First-principles data

Ge(110), with one H on each top Ge atom, after adsorbing 4.4 HCl per nm², 1.36 nm² cell
functional: r2SCAN+rVV10
remark: a rebuilt layer, which a real surface needn't reach; from a provisional projection
mean Ge–Ge back-bond ICOHP before modification (intact bonds, lifted surface Ge bonded to 2 added Cl): -5.32 eV
⟨ICOHP⟩ of intact backbonds to Ge after modification (lifted surface Ge bound to 2 added Cl): -5.34 eV

initially bare Si0.5Ge0.5(100), with buckled dimers (p(2×2)), after adsorbing 13.1 Br per nm², 1.23 nm² cell
functional: r2SCAN+rVV10
remark: a rebuilt layer, which a real surface needn't reach; from a provisional projection; one random arrangement of the alloy
mean Si–Ge back-bond ICOHP on the unmodified surface (bonds that stay intact, surface Si later lifted and bonded to 3 added Br): -5.08 eV
ICOHP on the modified surface averaged over the intact backbonds to Ge neighbors of a raised surface Si bearing 3 added Br: -4.89 eV